| Compound | System | Functional | Remark | Result |
|---|---|---|---|---|
| gas-phase reaction RuOF2 → RuF2 + O | - | r²SCAN+rVV10//PBE0-D3(BJ) | not checked against measurements; a ground state's spin is unsure; spin-orbit coupling is treated only roughly | enthalpy of reaction at 298 K 446.8 kJ/mol |
| gas-phase reaction Si(CH3)3(N(C(CH3)(NCH3))(CH3)) → Si(CH2)(CH3)(N(C(CH3)(NCH3))(CH3)) + CH4 | - | rev-vdW-DF2//PBE0-D3(BJ) | not checked against measurements | enthalpy of reaction at 298 K 151.7 kJ/mol |
| gas-phase formation of Zn(C2H5)(CH3O) and C2H6 from Zn(C2H5)2 and CH3OH by protonolysis | - | ωB97M-V//ωB97X-D3(BJ) | - | ΔH_rxn at 298 K -70.7 kJ/mol; reaction Gibbs free energy (T = 100 °C, p = 1 bar) -69.3 kJ/mol; reaction Gibbs free energy (T = 200 °C, p = 1 bar) -68.5 kJ/mol; reaction Gibbs free energy (T = 300 °C, p = 1 bar) -67.6 kJ/mol; reaction Gibbs free energy (T = 400 °C, p = 1 bar) -66.5 kJ/mol |
| gas-phase protolysis Ir(EtCp)(cod) + HCOOH → Ir(HCOO)(cod) + EtCpH | EtCpH: 1-ethylcyclopentadiene, cod: 1,5-cyclooctadiene | PBE0-D3(BJ)//ωB97X-D3(BJ) | the same calculation in ωB97M-V missed its lab check on transition metals' reaction enthalpies | ΔH_rxn at 298 K 97.6 kJ/mol |